Computed values

| compound | case | functional | remark | Co 2p3/2 XPS peak position on a Fermi-referenced binding-energy scale calibrated with one measured line [eV] |
|---|---|---|---|---|
| Co(0001) (clean surface) | surface Co atom (bonded to H and 9 Co; level with the adsorbate-free surface's top heavy atom; one of 2 alike) beside reacted RuCp2 (split into C10H9Ru (on Co) and H (on Co)), coverage 1.19 per nm² | RPBE ΔSCF on r2SCAN+rVV10 geometries | its lab check passed, but had no case like this; its calibration, in a metal, may not carry over; other products may be lower; about the mean of a spin-split line | 778.14 |